Calculated properties

1. β-Si3N4, interstitial hydrogen atom, charge state -1, free-carrier scattering neglected, defect concentration 1 × 10²⁰ cm⁻³, directionally averaged: PBEsol (partly with r²SCAN force constants) + T-matrix and Boltzmann transport (remark: the same calculation in r2SCAN missed its lab check on dopants that give free carriers; the defect's scattering is probably a little low; this method makes the pure crystal's conductivity far too high; a defect's relative effect may be much too large) decrease in the lattice contribution to the thermal conductivity at 300 K 31 %
2. gaseous indium tribromide (InBr3), Br atom (bonded to In; one of 3 alike), single molecule in vacuum: r²SCAN ΔSCF on r²SCAN+rVV10 geometries (remark: its lab check passed, but lacked some of these elements) Br 3d5/2 core-electron binding energy (CEBE) relative to vacuum after calibration to a single measured line 76.06 eV, Br 3d5/2 binding energy minus that of Br bonded to H in gaseous HBr -1.30 eV, initial-state contribution to the bromine 3d5/2 chemical shift from bromine bonded to hydrogen in HBr vapour 0.01 eV, screening contribution to the Br 3d5/2 binding energy shift with respect to Br bound to H in gaseous HBr -1.31 eV
3. chlorine at the coincidence-lattice interface of molybdenum (110) with the (0001) face of β-phase Si3N4, interfacial solute density of one atom per 1.05 nm², 15:2 surface cells in coincidence at 19.5°, Si3N4 side strained by 3.6% and 1.5%: RPBE (remark: the same calculation in r2SCAN missed its lab check; an idealized interface, with no sites tried inside the Si3N4; the fracture surfaces are metastable) Rice-Wang change in work of separation per solute atom, solute on the Mo fracture surface (negative if embrittling) -2.84 eV
4. the reaction CCCC* → CCC* + C* on Si-terminated tetragonal MoSi2(112): r²SCAN+rVV10//rev-vdW-DF2 (remark: the same calculation in rev-vdW-DF2 missed its lab check) activation energy (Ea) relative to the adsorbed reactant state 1.77 eV
5. HfNiGa (P-62m, hexagonal), geometry optimized at the r²SCAN level: r²SCAN + SOC + Boltzmann transport with a constant mean free path (remark: the same calculation in r2SCAN missed its lab check; may not be converged; so anisotropic that a polycrystal's value can lie far from the mean; numerically unsure, as it hardly conducts in one direction) ordinary Hall coefficient for B ∥ a and ωcτ ≪ 1 at 295 K (RH < 0 for electrons) 1.74 ×10⁻¹⁰ m³/C, low-field ordinary Hall coefficient RH at 295 K for B ∥ c 165 ×10⁻¹⁰ m³/C, ordinary RH at 295 K (low-field limit, directional average, negative if electron-like) 56.2 ×10⁻¹⁰ m³/C
6. a-InZnO (In:Zn = 1:3), Zn atom (neighbours O at 1.92, 1.93 and 2.02 Å; H at 1.60 Å; nearest metal Zn at 2.64 Å; 1.6 Å from the defect) at an O vacancy holding two H (charge +2; as one H on metal and a hydroxyl; the missing O was bonded to 2 In and 2 Zn; nearest metals Zn at 1.8 Å, Zn at 2.3 Å, In at 2.5 Å, In at 2.6 Å and Zn at 2.8 Å): LAK on r²SCAN geometries (remark: such values missed their lab check; a learned potential made the glass) ⁶⁷Zn quadrupole coupling constant (C_Q) 15.2 MHz, η (EFG) 0.70
7. polar Pca2₁ phase of ZrO2 with 3.12 cat.% Mg and compensating vacancies on 1.56% of O sites, no applied stress, one SQS realization with cell contents Zr31MgO63: r²SCAN+rVV10 (remark: not checked against measurements) a 5.261 Å, unit-cell parameter b 5.059 Å, c 5.094 Å
8. amorphous oxide with a metal composition of In:Ga:Zn = 3:1:2, Zn atom (bonded to 4 O; 2.90 Å from the defect) at interstitial H (charge -1; as H on metal; nearest metals Zn at 1.7 Å, In at 2.0 Å, Ga at 2.9 Å, Zn at 2.9 Å and Zn at 3.2 Å): LAK on r²SCAN geometries (remark: such values missed their lab check; a learned potential made the glass; usually not the lowest form at this charge) ⁶⁷Zn quadrupole coupling constant (C_Q) -20.0 MHz
9. gas-phase dissociation PHEt → PEt + H: ωB97M-V//ωB97X-D3(BJ) (remark: not checked against measurements) energy required to break the bond at T = 0 K 3.26 eV
10. Si-I, interstitial nitrogen atom, net spin moment: 1 μB for charge 0, 0 μB for charge -1, metastable defect configuration for charge 0: r2SCAN meta-GGA (remark: such barriers missed their lab check, and real ones can be far lower) Marcus barrier height for hole trapping at the defect with charge -1 0.01 eV
11. isolated neutral Br–Rh atom pair, lowest state found, V(r)/(Z_1Z_2e²/4πε_0r): scalar-relativistic r²SCAN (remark: not checked against measurements) screening function at an interatomic distance of 1.5 Å 0.000964, screening function at an interatomic distance of 1.6 Å 0.000549, screening function at an interatomic distance of 1.8 Å 5.09e-05, screening function at an interatomic distance of 2 Å -0.000187, screening function at an interatomic distance of 2.2 Å -0.000305
12. an O vacancy in amorphous In-Ga-Zn oxide (In:Ga:Zn = 2:1:3), mean over O sites bonded to 4 In: r2SCAN meta-GGA (remark: a learned potential made the glass; not checked against measurements) energy referenced to the average over O sites, charge +2 -0.01 eV
13. amorphous Al2O3 with 7.2 OH groups/nm², N atom (bonded to H, C and N; donating an H bond to O) of intact adsorbed 1,2,4-triazole, surface coverage 0.90 nm⁻²: PBEsol ΔSCF on r²SCAN+rVV10 geometries (remark: not checked against measurements; one small patch, and a learned potential made the glass; the surface is metastable, as it has a lower form) core-level N 1s binding-energy shift (relative to N bonded to H, C and N in gaseous triazole) -0.75 eV
14. bare Ru(0001) surface, TiCl4 adsorbed on a full inhibitor layer of butanethiol (bound by BuSH → C4H9S* + ½ H2; 5.7 per nm²), 1.57 nm² supercell: transition-state theory on r²SCAN+rVV10 (remark: not checked against measurements; with estimated vibrations) molecular desorption activation energy from the local Arrhenius slope at 250 °C 0.54 eV, log10 of the pre-exponential factor for molecular desorption in s⁻¹ at 250 °C 16.2, decadic logarithm of the molecular desorption rate constant in s⁻¹ at 150 °C 9.7, decadic logarithm of the molecular desorption rate constant in s⁻¹ at 250 °C 11.0, decadic logarithm of the molecular desorption rate constant in s⁻¹ at 350 °C 11.8
15. HfZrO4 (Pc, monoclinic), vacancy–hydrogen complex (V_{Zr}–H_{i}), polar orthorhombic phase, Hf and Zr in alternate (001) planes, charge -3, C1 symmetry, atom: the defect's H, with 1 O as neighbours: r2SCAN meta-GGA H···A distance (A = nearest acceptor faced by O–H, here O) 2.32 Å, O···O distance to the nearest acceptor that the O–H bond points toward 2.75 Å, angle at H between the donor O and the nearest acceptor (O) that the O-H group faces 106 °
16. low-cristobalite SiO2 (101) facet terminated by single silanols at 4.9/nm², C atom (in C9H23HfN2O; bonded to 2 H, N and C; one of 2 alike) of the adsorbed product of the step O-Hf(NEtMe)3* + iPrOH → O-Hf(NEtMe)2(OiPr)* + HNEtMe (earlier: Hf(NEtMe)4 binds at O-H and loses NEtMe as HNEtMe), surface coverage 0.61 nm⁻²: HSE06 ΔSCF on r²SCAN+rVV10 geometries (remark: not checked against measurements; the product may have lower forms) ΔBE(C 1s) vs. gas-phase TEMAHf (reference C bonded to 2 H, N and C) -0.25 eV
17. R3m-phase InGaZnO4 doped on the In site at Y/(Y + In) = 25 at.% (3.1×10²¹ Y atoms/cm³), crystal with separate Ga and Zn layers, neutral dopants in a periodic supercell, undoped r2SCAN lattice parameters, without SOC: LAK on r²SCAN geometries (remark: not checked against measurements) doping-induced valence band edge shift (aligned at the host cores) -0.024 eV, valence-band-edge spectral weight after doping 99 %, Y share of the VB edge 0.2 %, ΔEC on doping (host-core aligned) 0.295 eV, spectral weight retained by the conduction band edge 91 %, Y contribution to the conduction band minimum 1.9 %
18. an SnS-type monolayer of SnSe, at +2% strain along the armchair axis with the other axis held, relaxed from a polar start: r2SCAN meta-GGA (remark: not checked against measurements) lattice constant along the armchair (AC) axis 4.701 Å, a_zigzag 4.158 Å, vertical distance between the topmost and bottommost atoms 2.91 Å, metal off-centring along the armchair axis 0.496 Å, 2D polarisation P∥ parallel to the layer 368 pC/m, effective charge per metal atom averaged over the polar displacement 4.5 e
19. additional iridium atom in the amorphous HfSiO4 matrix, charge q = +3, EF − E_VBM = Eg/2, mean of the per-cell minimum-energy sites: r²SCAN+rVV10 on r²SCAN geometries (remark: not checked against measurements; a learned potential made the glass) formation energy with μ_Ir = E(bulk Ir) 5.33 eV, insertion energy relative to an isolated Ir atom -2.25 eV
20. a-GaZnO (Ga:Zn = 2:1), O atom (bonded to 1 Ga and 2 Zn; 2.65 Å from the defect) at interstitial H (charge -1; as H on metal; nearest metals Ga at 1.6 Å, Ga at 2.1 Å, Ga at 2.9 Å, Zn at 3.1 Å and Zn at 3.2 Å): HSE06 on r²SCAN geometries (remark: such values missed their lab check; a learned potential made the glass; usually not the lowest form at this charge; includes a lasting rearrangement of the glass; the sign means little, as η is near 1) ¹⁷O quadrupole coupling constant (C_Q) 4.63 MHz
21. sphalerite-structure AlN:Nd (8.33 at.% of cations), no applied stress, one SQS realization with cell contents Al44Nd4N48: r2SCAN meta-GGA (remark: not checked against measurements) a 4.460 Å
22. gas-phase ligand exchange Cu(Me-amd) + Zn(C2H5)2 → Cu(C2H5) + Zn(Me-amd)(C2H5), Me-amd: N,N'-dimethylacetamidinate: PW6B95-D3(BJ)//ωB97X-D3(BJ) (remark: not checked against measurements) enthalpy change of the reaction at 298 K -35.3 kJ/mol
23. one Na atom on free-standing monolayer 1H-MoTe2 with one Te vacancy in the upper face: RPBE on r²SCAN+rVV10 geometries (remark: the same calculation in r2SCAN+rVV10 missed its lab check) binding energy at the most stable site, relative to the free atom (positive = bound) 1.74 eV, transition-state energy for penetration relative to the free atom 2.26 eV, ΔE at the most stable site, relative to an adatom on the defect-free sheet -1.21 eV, ΔETS for passing through the sheet (ref. adatom on pristine sheet) 2.79 eV
24. bare noncrystalline HfO2, tetrakis(dimethylamido)hafnium adsorbed, 1.19 nm² supercell: transition-state theory on rev-vdW-DF2//r²SCAN+rVV10 (remark: this method missed its lab check on desorption; one patch of a glass that a learned potential made; the adsorbed molecule has a nearly broken bond) molecular desorption activation energy from the local Arrhenius slope at 250 °C 3.13 eV, decadic logarithm of the molecular desorption rate constant in s⁻¹ at 150 °C -14.1, decadic logarithm of the molecular desorption rate constant in s⁻¹ at 250 °C -6.9, decadic logarithm of the molecular desorption rate constant in s⁻¹ at 350 °C -2.1, decadic logarithm of the molecular desorption rate constant in s⁻¹ at 450 °C 1.4
25. In2O3 with an amorphous structure, O atom (bonded to 3 In at 2.10 to 2.13 Å), pristine structure from quench run 1: r2SCAN meta-GGA (remark: such values missed their lab check; a learned potential made the glass) ¹⁷O quadrupole coupling constant (C_Q) 4.28 MHz, η (EFG) 0.74
26. InGaZnO4 with an amorphous structure, O atom (bonded to 2 In, 1 Ga and 1 Zn; 2.81 Å from the defect) at interstitial H (charge +1; as a hydroxyl; nearest metals Ga at 2.5 Å, In at 2.7 Å, In at 2.8 Å, Ga at 3.1 Å and In at 3.1 Å): r2SCAN meta-GGA (remark: not checked against measurements; a learned potential made the glass; without the cell's charged background, about 0.2 eV higher per unit of positive charge; with the core hole its sign may differ) initial-state oxygen 1s core-electron binding energy minus its mean value in the film without defects 0.01 eV, initial-state O 1s core-level binding energy shift relative to the same atom in the defect-free structure 0.00 eV
27. CH3CH2C* → CH3CHC* + H* on the Si-terminated Mo3Si(110) surface: r²SCAN+rVV10//rev-vdW-DF2 (remark: not checked against measurements) reaction energy E_rxn, non-interacting separate adsorbates 0.19 eV
28. hydrogen interstitial (H_i) in a-In-Ga-Sn-O with In:Ga:Sn = 4:1:1, N = 155 atoms, sample 1: HSE06 (relaxed in HSE06) (remark: a learned potential made the glass; not checked against measurements; the RPA puts such levels lower in energy) (+1/-1) CTL below the CBM (minimum-energy site for each charge, hydridic H only at -1) -1.29 eV, depth of the thermodynamic transition level ε(+1/-1) below the CBM, using the most stable site for each charge -0.70 eV
29. Sc-substituted polar orthorhombic Hf0.5Zr0.5O2 with Sc on 6.25% of cation sites, having compensating vacancies on 1.56% and uncompensated vacancies on 3.12% of its O sites, unstressed, one Hf15Zr15Sc2O61 special quasi-random structure, single-domain, long axis labelled 1, positive 3 along the polarization relative to the fluorite parent phase: r²SCAN+rVV10 (remark: not checked against measurements) elastic constant C11 364 GPa, elastic constant C22 376 GPa, elastic constant C33 366 GPa, elastic constant C23 126 GPa, elastic constant C13 113 GPa, elastic constant C12 147 GPa
30. gaseous Hf(EtCp)⁺, singlet, cation of: (ethylcyclopentadienyl)hafnium: ωB97X-D3(BJ) (remark: a ground state's spin is unsure) Hirshfeld charge of the hafnium atom 0.73 e, Hirshfeld fragment charge q(EtCp) 0.27 e
31. GaAs (F-43m), Mg on Ga's site at the antiphase boundary on (110), after sliding sideways from the ideal structure, charge -1: PBEsol on rescaled r²SCAN geometries (VASP) (remark: not checked against measurements; the reference site may not be converged) segregation energy at the site closest to the fault plane (negative = bound) 0.524 eV, segregation energy at the lowest-energy site near the fault (negative = bound) -0.098 eV
32. Cu(acac)2* + O* → Cu(CH3C(O)CHC(CH2)O)(acac)* + OH* on Cu(111), acac: acetylacetonate: harmonic transition-state theory on RPBE//rev-vdW-DF2 (remark: the barrier may be too low, as DFT didn't follow the whole path) log10 of the site-normalized backward rate constant in s⁻¹ at unit coverages, 300 °C 8.5